## Al4PAs2Sb in R3m, No. 160
PBEsol results
E_f: -0.35 eV per atom

## NbTaV2C4 in P2/m, No. 10
PET-OMat-S (machine-learned potential) results
E_f: -0.49 eV per atom

## Ir5Sr in P6/mmm, No. 191
HSE06 results
E_f: 0.08 eV per atom

## Cd4MgS5 in Imm2, No. 44
r2SCAN+D3(BJ) results
remark: doubtful: it includes the strain energy of another functional's geometry
E_f: -1.02 eV per atom

## Sc2Ga3N5 in Imm2
r2SCAN+rVV10 results
E_f: -1.13 eV per atom

## NaCu3Se2 in P-3m1
LDA results
remark: doubtful: it relaxed to a cell whose proportions differ from the given one's by over 8%
E_f: -0.13 eV per atom

## LiCa2SrBa in P4/mmm, No. 123
r2SCAN results
E_f: 0.12 eV per atom

## Li2Ba2SbBi in P-6m2, No. 187
SG4 results
E_f: -0.89 eV per atom

## Zn2NaRbAs2 in P-3m1, No. 164
vdW-DF results
remark: doubtful: it includes the strain energy of another functional's geometry
E_f: -0.49 eV per atom

## Cd2GeSiAs4 in I-4
PBEsol results
E_f: -0.08 eV per atom

## SnCu2Cl6 in R3, No. 146
rVV10 results
E_f: -0.89 eV per atom

## Hg3Cd2SSeTe3 in Cm, No. 8
r2SCAN results
E_f: -0.38 eV per atom